{"formula": "hexagonal CsNbBr₃", "sg": "P6₃/mmc", "xc": "hybrid DFT (HSE06)", "calculated smallest valence-to-conduction band separation at the same k-point [eV]": 2.37, "volumetric mass density [g/cm^3]": 4.62}
{"formula": "pyrophanite (manganese(II) titanate)", "sg": "R3̄", "xc": "DFT-PBE", "volumetric mass density [g/cm^3]": 4.59, "energy relative to competing phases [meV/atom]": -6, "cohesive energy [eV/atom]": 6.11, "measured": "density = 4.5 g/cm³ (ilmenite)"}